Calculated properties

Q: What does r²SCAN+rVV10 give for YMn2P2 [I4/mmm] (remark: the magnetic order is undecided)?
A: The maximum on-site magnetic moment is 2.77 Bohr magnetons, the μ_0M is 0.00 T, the abs(P(E_F)) is 0.00 % and the lowest energy among non-FM spin configurations, referenced to FM is -3 meV per magnetic atom.